Simulation summary

A 2D sheet of BiTeSe$_{4}$ [#2] (1 layer thick) was studied in r2SCAN-L, where its vacuum work function equals 5.84 eV.

Ga$_{7}$N$_{2}$P$_{5}$ [#119] was studied in GGA-PBEsol, where its G$_{H}$ equals 59.06 GPa, its modulus of elasticity (Hill average) equals 148.5 GPa, its elastic stiffness constant C$_{11}$ equals 195.3 GPa and its elastic stiffness constant C$_{12}$ equals 41.65 GPa.

Within vdW-DF2, the Au$_{6}$Ag$_{2}$Zn$_{3}$(001) surface [#12] (10.3 Å thin film) is found to have a calculated E$_{g}$ of 0.00 eV.

Within r²SCAN, Pd$_{2}$Au$_{5}$Hg$_{2}$ [#12] is found to have a calculated density of 16.65 g/cm3, a mean nearest-neighbor separation of 2.868 Å, a unit-cell parameter a of 9.275 Å, a unit-cell edge length b of 4.105 Å, a unit-cell edge length c of 8.896 Å and an angle between the a and c axes of the conventional cell of 109.7 deg.